DFT results

DFT (LDA) predicts that Ir₄CoCu₄Al₇ [Cmm2] ((100) plane strained biaxially by -2.25%) has an average DOS within approximately ±0.4 eV of the Fermi level of 0.443 states/eV per atom, a near-E_F spin polarization of -34.80 %, a largest atomic spin magnetic moment of 1.301 μB, a strain energy E_s of 15.47 meV atom⁻¹ and a mean in-plane stress σ_∥ (positive = tensile) of -8.661 GPa.
DFT-PBEsol predicts that IrRu [R-3m] has an average DOS within approximately ±0.4 eV of the Fermi level of 0.908 states/eV per atom.
DFT-PBEsol gives CrTiCN [Cm] an average DOS within approximately ±0.4 eV of the Fermi level of 0.396 states/eV per atom and a largest atomic spin magnetic moment of 1.491 μB.
revTPSS gives Pd₅In₃ [Pbam] ((010) plane strained biaxially by +1%) an average DOS within approximately ±0.4 eV of the Fermi level of 0.351 states/eV per atom.
DFT-PBEsol predicts that TiRuIr₂O₈ [Cmm2] ([010] axis strained uniaxially by +0.8%) has an average DOS within approximately ±0.4 eV of the Fermi level of 0.490 states/eV per atom.
DFT-r2SCAN predicts that Au3Ag4In5 [Cm] (-0.75% biaxial strain in the (010) plane) has an average DOS within approximately ±0.4 eV of the Fermi level of 0.277 states/eV per atom and a mean in-plane stress σ_∥ (positive = tensile) of -1.130 GPa.
DFT-PBEsol predicts that TiNiCu2Al8 [P422] has an average DOS within approximately ±0.4 eV of the Fermi level of 0.446 states/eV per atom.
RPBE gives Si₂CGe [P3m1] ((0001) plane strained biaxially by +1.5%) an average DOS within approximately ±0.4 eV of the Fermi level of 0.155 states/eV per atom.
PW91 gives bct tin [I4/mmm] an average DOS within approximately ±0.4 eV of the Fermi level of 0.566 states/eV per atom.
DFT-PBE gives Pd₅NiTe₆ [P-3m1] an average DOS within approximately ±0.4 eV of the Fermi level of 0.578 states/eV per atom.
DFT-PBEsol gives GeSiCSn [P3m1] (at 4 gigapascals) (remark: doubtful: the average over energy may be far from the value at the Fermi level itself, and can even change the other way) an average DOS within approximately ±0.4 eV of the Fermi level of 0.199 states/eV per atom.
DFT-PBEsol gives RbAu₄Ga₆ [P-6m2] an average DOS within approximately ±0.4 eV of the Fermi level of 0.307 states/eV per atom.
RPBE predicts that ZrNbMoN3 [P21/m] (+2% uniaxial strain along [001]) has an average DOS within approximately ±0.4 eV of the Fermi level of 0.224 states/eV per atom.
DFT-PBEsol predicts that Hf₄Ti₃N₇ [R-3m] ([0001] axis strained uniaxially by +3%) has an average DOS within approximately ±0.4 eV of the Fermi level of 0.351 states/eV per atom, a strain energy E_s of 10.50 meV atom⁻¹ and a uniaxial stress (tension positive) of 10.59 GPa.
DFT-PBEsol gives Zr₂VN₃ [C2/m] ((001) plane strained biaxially by +2%) an average DOS within approximately ±0.4 eV of the Fermi level of 0.452 states/eV per atom, a largest atomic spin magnetic moment of 1.526 μB, a strain energy E_s of 14.64 meV atom⁻¹ and a mean in-plane stress σ_∥ (positive = tensile) of 10.58 GPa.
DFT-PBEsol gives Cu3V2Sb4 [P63/mmc] (-1.5% uniaxial strain along [1-100]) an average DOS within approximately ±0.4 eV of the Fermi level of 0.452 states/eV per atom, a strain energy E_s of 2.254 meV atom⁻¹ and a uniaxial stress (tension positive) of -2.582 GPa.